Computed values

compound, space group, case, theory, remark, result
CsRbCd2Bi2 intermetallic, P4mm, -, MACE-MPA-0 (machine-learned potential), without LO-TO splitting, highest phonon wavenumber at q = 0 (without LO–TO splitting) 100 cm^-1
MgCdSTe, P3m1, -0.5% uniaxial strain along [0001], PBEsol+D3(BJ), -, atomic volume 28 Å³/atom